* Pt (Fm-3m), (311) surface, 15.4 Å slab, with a stepped cut in a cell of 2.79 × 9.24 Å, for the outermost Pt atom: DFT (r2SCAN) (remark: a lower, probably false magnetic state was set aside) Bader charge -0.09 e, shortest Pt-Pt distance 2.684 Å
* orthorhombic HfO2 (hafnium oxide) (Pca21), (010) slab, polar orthorhombic structure, axes b < c < a, 20.1 Å slab, with a stepped cut in a cell of 5.24 × 10.10 Å, for the O atom 0.21 Å below the outermost atom: DFT (r2SCAN) Bader charge -1.21 e, shortest O-Hf distance 1.95 Å
* cubic PbS (lead sulfide) (Fm-3m), (111) slab, one face of a slab cut with steps, 17.3 Å thick, lateral cell 8.45 by 8.45 Å, included angle 60°, uppermost S on that face: DFT (r2SCAN) (remark: may depend on the slab's thickness) Bader charge -0.97 e, shortest S-Pb distance 2.705 Å
* tetragonal Ti2N (titanium nitride) (P42/mnm), (100) slab, anti-rutile-type structure, 19.7 Å slab, with a stepped cut in a cell of 3.02 × 9.87 Å, on one of the slab's two faces, for the Ti atom 0.56 Å below the outermost atom: DFT (r2SCAN) (remark: r2SCAN probably overstates the clean faces' magnetism) Bader charge 0.64 e, shortest Ti-N distance 2.023 Å, atomic magnetic moment 0.39 μB